Computed values

optB88-vdW//r2SCAN+rVV10 predicts that the reaction Ru(EtCp)2 → C14H17Ru* + H* (by C-H scission; Ru(EtCp)2 = bis(ethylcyclopentadienyl)ruthenium) at a full inhibitor layer of aniline (bound by aniline → C6H6N* + ½ H2; 2.0 per nm²) on bare W(110) (1.48 nm² cell) (remark: not checked against measurements) has an ETS relative to the separated reactants of -0.38 eV, an activation barrier from the adsorbed state of 0.83 eV, a shift of the transition-state energy by the inhibitor, inhibited less uninhibited surface, each at its best site of 2.74 eV and an energy change of reaction from isolated reactants to adsorbed products of -1.29 eV.
r2SCAN meta-GGA predicts that an O atom (bonded to 2 In, 1 Ga and 1 Zn; to 1 In, 1 Ga and 2 Zn without the defect; 3.09 Å from the defect) at an O vacancy holding one H (charge -1; as H on metal; the missing O was bonded to 1 In and 2 Zn; nearest metals Zn at 1.2 Å, In at 1.9 Å, Zn at 2.1 Å, Ga at 3.1 Å and Zn at 3.7 Å) in low-density amorphous InGaZnO₄ (5.53 g/cm³) (remark: not checked against measurements; a learned potential made the glass; metals trap two of the electrons, and in HSE06 such forms are almost never as stable as charge +1; includes a lasting rearrangement of the glass; without the cell's charged background, about 0.2 eV higher per unit of positive charge; with the core hole its sign may differ) has an O 1s binding energy shift in the initial-state approximation, relative to the O mean in the pristine film of 0.23 eV and a ΔEB(O 1s, initial state) with respect to the same site in the defect-free cell of -0.17 eV.